Computed values

With SevenNet-0 (machine-learned potential), we obtain for hexagonal Au2AlSn intermetallic in P-6m2 (remark: doubtful: it relaxed to a cell whose proportions differ from the given one's by over 8%) a formation energy of -0.28 eV/atom.

Calculations on CdZnS2 in R3m with PBE yield a formation energy of -0.71 eV/atom.

With PBE+D3(BJ), we obtain for a nanosheet of trigonal Ge1 S1 Se1 in P3m1 (1-layer-thick film) a formation energy of -0.17 eV/atom.

Calculations on NiCu2 in Immm with PET-OMat-S (machine-learned potential) yield a formation energy of 0.02 eV/atom.